{"compound": "TiSiO4", "space_group": "I4_1/a", "method": "r2SCAN", "remark": "without LO-TO splitting", "highest Γ-point phonon frequency [1/cm]": 912}